We ran PBEsol on Ba2SrMg3O6 (C2) and found that its polycrystalline transverse sound velocity is 2.959 km/s and its Θ_D (elastic) is 389.2 K.